Simulation summary

When interstitial N next to Al-site Si in w-AlN (charge -1, spin 1/2, about C1 symmetry, nucleus: Al with 5 N at 1.92 to 2.08 Å, 2.94 Å from the atom with the most spin) is calculated with HSE06 (remark: this charge is never the stable one), the aluminum-27 nuclear quadrupole coupling eQV_zz/h is -2.21 MHz, the EFG asymmetry parameter η is 0.84, the atomic spin population (Voronoi partitioning) is 0.011 electrons, the s-orbital spin population in the atom's PAW sphere is 0.003 electrons, the PAW-sphere p spin population of the atom is 0.003 electrons and the d contribution to the site's PAW-sphere spin magnetisation is 0.001 electrons. We ran TASK on V_O with H and F added, near the amorphous HfO2/amorphous SiO2 interface (z = 0.3 Å into amorphous HfO2, with z = 0 at interface 1) (remark: one site in one model; a metastable level in HSE06; the same calculation in HSE06 missed its lab check) and found that its ε(+2/+1) − E_VBM, a-HfO2 is 4.13 eV and its ε(-1/-2) − E_VBM, a-HfO2 is 3.93 eV. When a freestanding (10-10)-oriented film of wurtzite GaN (P63mc, 6 cation layers thick) (2×1, bare, 1 Sc for Ga per cell (33 Å²), dopants in the middle layers of the film) is calculated with PBEsol on r2SCAN+rVV10 geometries (remark: not checked against measurements), the solution energy (taking up rock-salt ScN and giving off wurtzite GaN) is 1.078 eV per Sc and the absolute change on doping in the vacuum-level difference between the two faces is 0.07 eV. When aqueous Nb–N bond cleavage by H2O2 (O–O bond intact) in the NbO(OH)2-NHNbO(OH)2 cluster model of an oxidized niobium nitride surface (with 3 extra explicit water molecules and 1 M etchant, route where the new group first attaches to the metal) is calculated with B3LYP-D4/C-PCM (remark: this method missed its lab check; the metal has fewer neighbors than in many solids, so may react far more easily than its film; the metal may hold too few waters; ωB97M-V's barriers on metals are below measured ones; forms with a further bridge, which can be much lower, were left out), the ΔG at 25 °C from the lower to the upper of the two points defining the ωB97M-V barrier is 11.2 kJ/mol. When the aqueous oxidation of the Ge-Ge bond of GeH(GeH3)(OH)-GeH3 (a cluster model of germanium) by H2O2 with HCl (3 further explicit waters, etchant at 1 mol/L, its parts already together, multistep oxidation) is calculated with ωB97M-V/C-PCM//B3LYP-D4 (remark: this method missed its lab check; in ωB97M-V/SMD it lies below a neighboring minimum, so is no barrier from that side), the ΔG‡(TS2, H transfer) measured from the separated reactants at 25 °C is 21.3 kJ/mol. When the aqueous cleavage of the Si-O bond of SiF3-OH by H2PO4⁻ (3 further explicit waters, etchant at 1 mol/L, associative path) is calculated with ωB97M-V/C-PCM//B3LYP-D4 (remark: this method missed its lab check; the change with temperature is unreliable), the log10 of the per-bond transition state theory rate in s⁻¹ at 80 °C in 1 M etchant is 6.7 and the log10 of the per-bond transition state theory rate in s⁻¹ at 160 °C in 1 M etchant is 7.9. We ran rev-vdW-DF2 on the reaction NiCl* + H* → Ni* + HCl* on Ni/Si-terminated NiSi(010) (axes b < a < c) (remark: this method puts whole depositions too far uphill) and found that its reaction energy for separately adsorbed reactants and products is 1.39 eV. We ran HSE06 on O on N's site next to a vacancy of N in wurtzite GaN in P63mc (net spin 1 μB at charge +1 and 0 μB at charge 0) (remark: such barriers missed their lab check, and real ones can be far lower) and found that its classical e⁻ capture barrier (CCD curve crossing, q_initial = +1) is 0.00 eV, its Marcus activation energy for electron capture by the defect in charge state +1 is 0.00 eV, its height of the crossing point above the initial-state minimum in the configuration coordinate diagram, hole capture at q = 0 is 1.24 eV and its ΔEb for h⁺ capture (Marcus), initial charge state 0 is 1.08 eV.